DFT results

Fm-3m LaP(100) on Imma Zn2SnO4(001) [spinel (100)] by r2SCAN+rVV10 -> interfacial dipole shift 0.27 eV
orthorhombic Cu2GeTe3(121) on top of trigonal GaPO4(10-10) by r2SCAN+rVV10 -> interfacial dipole shift -0.68 eV
Pnma BaCO3(100) on F-43m InSb(111)A by r2SCAN+rVV10 -> interfacial dipole shift -0.63 eV
Bi2Te2S on Cu2WS4 by r2SCAN+rVV10 -> dipole-induced potential step at the interface -0.037 eV
hexagonal WSe2(0001) on top of orthorhombic MgB4(100) by r2SCAN+rVV10 -> interfacial dipole shift 0.29 eV
PbFI on WTe2 by r2SCAN+rVV10 -> dipole-induced potential step at the interface -0.049 eV
hexagonal ScB2(0001) on top of hexagonal SrTa4O11(10-12) by r2SCAN+rVV10 -> interfacial dipole shift 0.79 eV
P3121 GaAsO4(0001) on P-3m1 Nd2O3(0001) by r2SCAN+rVV10 -> interfacial dipole shift 0.75 eV
tetragonal WSi2(001) on top of cubic In2O3(100) by r2SCAN+rVV10 -> interfacial dipole shift -0.68 eV
I-42d MgGeP2(001) on R3m BaTiO3(11-20) by r2SCAN+rVV10 -> interfacial dipole shift 1.41 eV
rhombohedral SrZrN2(10-14) on top of pyrochlore Gd2Sn2O7(110) by r2SCAN+rVV10 -> interfacial dipole shift -0.84 eV
P-6m2 MoP(0001) on P3221 SiO2(10-10) by r2SCAN+rVV10 -> interfacial dipole shift -0.23 eV
cubic HfPdSn(110) on top of tetragonal FeGa3(101) by r2SCAN+rVV10 -> interfacial dipole shift 0.17 eV
trigonal NiTe2(0001) on top of cubic Si(111) by r2SCAN+rVV10 -> interfacial dipole shift 0.49 eV
λ-LaBO3(101) on top of cubic C(100) by r2SCAN+rVV10 -> interfacial dipole shift -1.74 eV
GeBi2Te4/CdI2 vdW heterojunction by r2SCAN+rVV10 -> dipole-induced potential step at the interface 0.059 eV
Pcca BiGaO3(100) on Fd-3m C(100) by r2SCAN+rVV10 -> interfacial dipole shift -1.52 eV
Bi2Se3/PtSe2 vdW heterojunction by r2SCAN+rVV10 -> dipole-induced potential step at the interface 0.041 eV
BiBrTe/WSe2 vdW heterojunction by r2SCAN+rVV10 -> dipole-induced potential step at the interface 0.011 eV
GaSe/PdSe2 vdW heterojunction by r2SCAN+rVV10 -> dipole-induced potential step at the interface -0.112 eV
cubic SrS(100) on top of cubic PbS(100) by r2SCAN+rVV10 -> interfacial dipole shift -0.92 eV
P21212 Pd7Se4(010) on Pa-3 MgTe2(100) by r2SCAN+rVV10 -> interfacial dipole shift 0.48 eV
hexagonal ZrB2(10-11) on top of skutterudite CoSb3(110) by r2SCAN+rVV10 -> interfacial dipole shift -0.25 eV
rhombohedral B13C2(0001) on top of orthorhombic SiSe2(100) by r2SCAN+rVV10 -> interfacial dipole shift 0.40 eV
In2Se3-oct on PdS2 by r2SCAN+rVV10 -> dipole-induced potential step at the interface 0.081 eV
cubic ThN(100) on top of spinel MgSc2S4(110) by r2SCAN+rVV10 -> interfacial dipole shift -1.43 eV
HfS3 on BiITe by r2SCAN+rVV10 -> dipole-induced potential step at the interface -0.018 eV
I4/mmm In(110) on C2/c CaAl4O7(11-1) by r2SCAN+rVV10 -> interfacial dipole shift -0.57 eV
chalcopyrite-type CuPN2(100) on top of orthorhombic MgB4(100) by r2SCAN+rVV10 -> interfacial dipole shift 1.23 eV
C2/m CoGe(001) on P-4m2 AlInP2(001) [zincblende (100)] by r2SCAN+rVV10 -> interfacial dipole shift -0.07 eV
SnS/BiClTe vdW heterojunction by r2SCAN+rVV10 -> dipole-induced potential step at the interface -0.001 eV
cubic Laves phase YPt2(111) on top of rhombohedral Sb2TeSe2(0001) by r2SCAN+rVV10 -> interfacial dipole shift -0.84 eV